According to HSE06 hybrid DFT, Gd12Al17Si3O45N3 (P1) has a calculated smallest direct gap of 4.69 eV and a calculated band gap in the presence of spin-orbit coupling of 4.65 eV.
At the HSE06 hybrid DFT level, VBO4 (I-4) shows a calculated smallest direct gap of 4.54 eV.